- Bi3CuTi3Mg2 (space group P63/mcm): r²SCAN+rVV10 cell volume per atom 20 Å³ per atom
- ZnC2N4H2 (space group Pnnm): r²SCAN+rVV10 cell volume per atom 10 Å³ per atom
- ScSn4 (space group Cmcm): PBEsol cell volume per atom 25 Å³ per atom
- PaPtP (space group P-6m2): r2SCAN cell volume per atom 19 Å³ per atom